DFT results

According to DFT (PBE), CdSnAs2 (space group R3m) (on the lattice of CdSnP2) has a density of states within about 0.2 eV of the Fermi level of 0.145 states/eV per atom.
According to DFT (PBE), GdNi (space group Cmcm, #63) (uniaxially strained by -3.6% along [001]) has a density of states within about 0.2 eV of the Fermi level of 0.801 states/eV per atom, a mean Fermi velocity of 3.639 10⁵ m/s, a spin polarisation near the Fermi level of 2.34 %, a largest spin moment on one atom of 6.852 μB, an energy relative to the unstrained cell of 3.332 meV/atom and a uniaxial stress, positive in tension of -1.215 GPa.
According to DFT (PBE), Hf<sub>2</sub>CN (space group P4/mmm, #123) has a density of states within about 0.2 eV of the Fermi level of 0.214 states/eV per atom and a mean Fermi velocity of 9.205 10⁵ m/s.
According to DFT (LDA), Ca122 (CaFe<sub>2</sub>As<sub>2</sub>) (space group I4/mmm, #139) (in the unit cell of BaFe<sub>2</sub>As<sub>2</sub>) has a density of states within about 0.2 eV of the Fermi level of 1.208 states/eV per atom, a spin polarisation near the Fermi level of -27.09 % and a largest spin moment on one atom of 2.175 μB. As measured, unstrained CaFe2As2 (I4/mmm) has an ordered moment of 0.8 μB (for Fe).
At the DFT (r2SCAN) level, Fe<sub>2</sub>GaN<sub>3</sub> (space group Imm2, #44) (biaxially strained by +1.2% in the (100) plane) shows a density of states within about 0.2 eV of the Fermi level of 0.498 states/eV per atom.
At the DFT (PBE) level, PdNiB (space group Pmn2<sub>1</sub>, #31) shows a density of states within about 0.2 eV of the Fermi level of 0.340 states/eV per atom.
According to DFT (PBEsol), Zr<sub>3</sub>InN<sub>4</sub> (space group Pm-3m, #221) has a density of states within about 0.2 eV of the Fermi level of 0.301 states/eV per atom.
According to DFT (LDA), beta-Nb2N (space group P-31m) (-1.2% biaxial strain in the (0001) plane) (remark: doubtful: the k-mesh, or the interpolation on it, may be too coarse) has a density of states within about 0.2 eV of the Fermi level of 0.371 states/eV per atom.
According to DFT (LDA), CoCu (space group R-3m) has a density of states within about 0.2 eV of the Fermi level of 1.018 states/eV per atom, a mean Fermi velocity of 3.395 10⁵ m/s, a spin polarisation near the Fermi level of -65.90 % and a largest spin moment on one atom of 1.565 μB.
According to DFT (PBEsol), TaNbP<sub>2</sub> (space group Pmm2, #25) (biaxially strained by -1% in the (010) plane) has a density of states within about 0.2 eV of the Fermi level of 0.108 states/eV per atom, an energy relative to the unstrained cell of 3.410 meV/atom and a mean in-plane stress, positive in tension of -3.393 GPa.
According to DFT (PBEsol), CoPd3Ni2 (space group Amm2) has a density of states within about 0.2 eV of the Fermi level of 1.482 states/eV per atom, a spin polarisation near the Fermi level of -78.38 % and a largest spin moment on one atom of 1.993 μB.
At the DFT (PBEsol) level, Fe<sub>2</sub>Pt<sub>3</sub>CoNi<sub>2</sub> (space group Pmm2, #25) shows a density of states within about 0.2 eV of the Fermi level of 0.718 states/eV per atom, a spin polarisation near the Fermi level of -42.30 % and a largest spin moment on one atom of 3.006 μB.
At the DFT (PBE) level, a sheet of HfTaSe<sub>2</sub>Te<sub>2</sub> (+1% uniaxial strain along the shortest lattice vector) shows a density of states within about 0.2 eV of the Fermi level of 0.467 states/eV per atom.
At the DFT (r2SCAN) level, InAuO (space group Cmme) (at 9 GPa) shows a density of states within about 0.2 eV of the Fermi level of 0.116 states/eV per atom.
At the DFT (PBEsol) level, Ti<sub>3</sub>CN<sub>2</sub> (space group Immm, #71) (biaxially strained by -1.2% in the (010) plane) shows a density of states within about 0.2 eV of the Fermi level of 0.345 states/eV per atom, an energy relative to the unstrained cell of 6.356 meV/atom and a mean in-plane stress, positive in tension of -9.027 GPa.
According to r2SCAN+rVV10, TiNbCN (space group R3m) has a density of states within about 0.2 eV of the Fermi level of 0.328 states/eV per atom and a mean Fermi velocity of 6.601 10⁵ m/s.
At the DFT (LDA) level, MoRu<sub>2</sub>Al (space group Fm-3m, #225) (in the unit cell of MoCo<sub>2</sub>Al) shows a density of states within about 0.2 eV of the Fermi level of 0.606 states/eV per atom, a mean Fermi velocity of 3.478 10⁵ m/s, a shear modulus (Hill average) of 168.9 GPa, a Young's modulus (Hill average) of 453.7 GPa, an elastic constant C11 of 660.8 GPa and an elastic constant C12 of 391.8 GPa.
According to DFT (r2SCAN), omega-phase hafnium has a density of states within about 0.2 eV of the Fermi level of 0.666 states/eV per atom and a mean Fermi velocity of 3.828 10⁵ m/s.
At the PW91 level, KCu<sub>4</sub>As<sub>2</sub> (space group R-3m, #166) (+3% equibiaxial strain in (0001), other strain components zero) shows a density of states within about 0.2 eV of the Fermi level of 0.336 states/eV per atom, an energy relative to the unstrained cell of 18.53 meV/atom and a mean in-plane stress, positive in tension of 4.958 GPa.
At the DFT (PBE) level, CsCl-type rhodium aluminide shows a density of states within about 0.2 eV of the Fermi level of 0.296 states/eV per atom, a mean Fermi velocity of 5.391 10⁵ m/s, a shear modulus (Hill average) of 91.53 GPa, a Young's modulus (Hill average) of 237.7 GPa, an elastic constant C11 of 290.3 GPa and an elastic constant C12 of 149.7 GPa.
At the optB88-vdW level, NiAuSn<sub>8</sub> (space group C222, #21) (+2% equibiaxial strain in (001), other strain components zero) shows a density of states within about 0.2 eV of the Fermi level of 0.419 states/eV per atom.
According to BLYP, AuSb2 (space group Fm-3m) has a density of states within about 0.2 eV of the Fermi level of 0.338 states/eV per atom and a mean Fermi velocity of 10.76 10⁵ m/s.
According to DFT (LDA), 1T-TiSSe has a density of states within about 0.2 eV of the Fermi level of 0.293 states/eV per atom and a mean Fermi velocity of 3.878 10⁵ m/s.
At the DFT (LDA) level, CSi9 (space group I-4m2) (remark: doubtful) shows a density of states within about 0.2 eV of the Fermi level of 0.045 states/eV per atom.
At the DFT (PBEsol) level, Ag5Al3 (space group C2) (remark: doubtful) shows a density of states within about 0.2 eV of the Fermi level of 0.267 states/eV per atom.
According to AM05, Fe<sub>2</sub>Co<sub>3</sub>Pt<sub>3</sub> (space group P-4m2, #115) (biaxially strained by +1.6% in the (001) plane) has a density of states within about 0.2 eV of the Fermi level of 0.848 states/eV per atom, a spin polarisation near the Fermi level of -41.57 %, a largest spin moment on one atom of 2.939 μB, an energy relative to the unstrained cell of 5.578 meV/atom and a mean in-plane stress, positive in tension of 4.310 GPa.
According to DFT (PBEsol), TiVO<sub>4</sub> (space group I-4m2, #119) (biaxially strained by +1.2% in the (110) plane) has a density of states within about 0.2 eV of the Fermi level of 0.527 states/eV per atom, a spin polarisation near the Fermi level of 90.55 %, a largest spin moment on one atom of 0.745 μB, an energy relative to the unstrained cell of 1.983 meV/atom and a mean in-plane stress, positive in tension of 2.416 GPa.
According to DFT (PBEsol), RuNbO<sub>4</sub> (space group Cmmm, #65) (in the unit cell of VNbO<sub>4</sub>) has a density of states within about 0.2 eV of the Fermi level of 0.541 states/eV per atom, a spin polarisation near the Fermi level of -33.46 % and a largest spin moment on one atom of 0.679 μB.
According to rev-vdW-DF2, Ga<sub>2</sub>SbBN<sub>4</sub> (space group P-6m2, #187) has a density of states within about 0.2 eV of the Fermi level of 0.239 states/eV per atom.
According to rev-vdW-DF2, tantalum digermanide (TaGe<sub>2</sub>) (space group I4/mmm, #139) (+3% axial strain along [100] at fixed cross-section) has a density of states within about 0.2 eV of the Fermi level of 0.300 states/eV per atom, a mean Fermi velocity of 7.575 10⁵ m/s, an energy relative to the unstrained cell of 10.57 meV/atom and a uniaxial stress, positive in tension of 6.401 GPa.
At the DFT (PBE) level, RuNiGe<sub>4</sub> (space group R-3m, #166) (biaxially strained by +1% in the (11-20) plane) shows a density of states within about 0.2 eV of the Fermi level of 0.477 states/eV per atom, an energy relative to the unstrained cell of 1.149 meV/atom and a mean in-plane stress, positive in tension of 1.042 GPa.
According to DFT (LDA), WPtS<sub>2</sub>Se<sub>2</sub> (space group C2/m, #12) (external pressure of 2 GPa) has a density of states within about 0.2 eV of the Fermi level of 0.456 states/eV per atom.